osmium atom replacing tungsten in a free-standing 2H-WS2 monolayer by rev-vdW-DF2 (remark: not checked against measurements) => defect formation energy in the neutral charge state, with chemical potentials set by hcp Os and bcc W 3.28 eV
O vacancy in a stack of orthorhombic Hf0.5Zr0.5O2 between W(001) electrodes, 4.1 Å from the electrode's outer plane at interface 1, in the orthorhombic Hf0.5Zr0.5O2, at a site bonded to 1 Hf + 2 Zr, 7.5×10¹³ per cm² by HSE06 (remark: one site in one model; only its sign was checked against measurements) => change in electron barrier height, ΔΦB,n (positive = higher EWF) 0.00 eV
dissociation of adsorbed cyclo[CH2CH2CHCHCH] into adsorbed CpH and H on the Al/Rh-terminated RhAl(110) surface by harmonic transition-state theory on optB88-vdW//rev-vdW-DF2 (remark: the same calculation in rev-vdW-DF2 missed its lab check on barriers) => base-10 logarithm of the forward reaction rate constant in s⁻¹ at 200 °C 7.1, base-10 logarithm of the forward reaction rate constant in s⁻¹ at 300 °C 8.3, base-10 logarithm of the forward reaction rate constant in s⁻¹ at 400 °C 9.0, lg(k_rev/s⁻¹) at 300 °C, site-normalised, unit coverages 5.2
SiH3N(CH3)2/Mo(321) adsorption system by rev-vdW-DF2 (remark: this method missed its lab check; some starts fell apart, so it may be short-lived) => Ead (negative = bound) -2.99 eV, ΔE_form (ref. CH4(g), NH3(g), SiH4(g), H2(g)) -1.36 eV
GaBr3 adsorbed on hydroxylated α-Al2O3(0001), with 15.3 bridging OH per nm², coverage 0.73 per nm², intact by r2SCAN+rVV10 => q_ads (Bader, net) -0.07 e, E_vac(after adsorption) − E_vac(before adsorption) 1.13 eV
the gas-phase reaction GaMe2F → GaMeF + Me by a collision-limit estimate on CCSD(T)//PBE0-D3(BJ) (remark: not checked against measurements) => log10 of an upper bound on the high-pressure rate constant in s⁻¹ at 200 °C -17.0, log10 of an upper bound on the high-pressure rate constant in s⁻¹ at 300 °C -10.8, log10 of an upper bound on the high-pressure rate constant in s⁻¹ at 400 °C -6.5
bare Ru(0001), tricarbonyl(2,3-dimethylbutadiene)ruthenium adsorbed on a full inhibitor layer of ethanol (bound by EtOH → C2H5O* + ½ H2; 5.7 per nm²), 1.57 nm² cell, gas at 10 Pa by transition-state theory on optB88-vdW//r2SCAN+rVV10 (remark: not checked against measurements; with estimated vibrations) => log10(θ) at adsorption-desorption equilibrium for the intact molecule, 250 °C, reactions ignored -9.6
pair of neutral Ca and Nb atoms in vacuum, lowest electronic state found, head-on collision, by centre-of-mass energy by scalar-relativistic Hartree-Fock (remark: not checked against measurements) => distance of closest approach at 1 eV 2.384 angstrom, distance of closest approach at 3 eV 2.077 angstrom, distance of closest approach at 10 eV 1.699 angstrom, distance of closest approach at 30 eV 1.387 angstrom, distance of closest approach at 100 eV 1.069 angstrom, distance of closest approach at 300 eV 0.816 angstrom
Si (silicon) (Fd-3m), As_Si at the (111) CTB, charge 0, with its carrier, as in a heavily doped crystal, relative to its site in the bulk by HSE06 on r2SCAN geometries (VASP) (remark: not checked against measurements; the cell has little or no gap) => E_site at d = 1.2 Å from the fault center (hexagonal layer) -0.015 eV, site energy at 2.0 Å from the fault center (cubic stacking) -0.026 eV
hydroxylated m-HfO2(-111) (2.3 terminal OH and 2.3 μ-OH per nm²), band of the bend of OH bonded to two Hf (the higher in wavenumber of 2 such; one mode per cell) at the reacting site before the step OH* + CF3COOH → O2CCF3* + H2O, 1.3 nm² cell by rev-vdW-DF2 (remark: not checked against measurements) => IR intensity per cell with the field normal to the surface 0.2 km/mol
4H-silicon carbide (P6_3mc), (B_Si + B_Si) complex, in its lowest form at each charge by DD-r2SCAN (remark: the pair may not be bound; not checked against measurements) => lowest principal value of the defect elastic dipole, q = -2, Fermi energy at the valence-band maximum (expansion positive) -20.3 eV, P2 (principal elastic dipole components ordered P1 ≤ P2 ≤ P3, positive = expansive), q = -2, EF = E_VBM -19.8 eV, elastic dipole tensor, max. principal value (q = -2, EF at VBM, > 0 for expansion) -11.2 eV
amorphous SiO2 with 4.1 OH per nm², reaction O-H* + HfI4 → O-HfI3* + HI at a full inhibitor layer of acetic acid (bound by AcOH + OH* → C2H3O2* + H2O; 3.4 per nm²), 1.45 nm² cell by rev-vdW-DF2//r2SCAN+rVV10 (remark: not checked against measurements; one patch of a glass that a learned potential made; the slab has a lower form) => energy of the adsorbed products relative to the separated reactants -0.70 eV, overall energy change of reaction from isolated reactants to isolated products -0.35 eV
the reaction cyclo[C(CHC)CHCHCHCH]* → cyclo[C(CHC)CCHCHCH]* + H* on Ir(111) by RPBE//rev-vdW-DF2 (remark: not checked against measurements) => ΔEr (each adsorbed species calculated separately) 0.58 eV
bixbyite indium oxide by r2SCAN + 3- and 4-phonon and isotope scattering (remark: not checked against measurements) => ⟨τph⁻¹⟩ (0.5 THz, 300 K) 2.6 ns⁻¹, ⟨τph⁻¹⟩ (1 THz, 300 K) 13 ns⁻¹, ⟨τph⁻¹⟩ (1.5 THz, 300 K) 30 ns⁻¹, ⟨τph⁻¹⟩ (2 THz, 300 K) 53 ns⁻¹, ⟨τph⁻¹⟩ (3 THz, 300 K) 110 ns⁻¹, ⟨τph⁻¹⟩ (4 THz, 300 K) 190 ns⁻¹
Rh(C2H4)/Rh(211) adsorption system by rev-vdW-DF2 => total net Bader charge summed over the adsorbate atoms 0.06 e, Δφ on adsorption at 1.07 nm² per adsorbate -0.36 eV, wavenumber of the stiffest harmonic adsorbate mode 3110 1/cm
gas-phase reaction Ag(hfac) + H2O → Ag(OH) + Hhfac, hfac: hexafluoroacetylacetonato by CCSD(T)//PBE0-D3(BJ) (remark: not checked against measurements) => reaction enthalpy ΔHr at T = 298 K 127.3 kJ/mol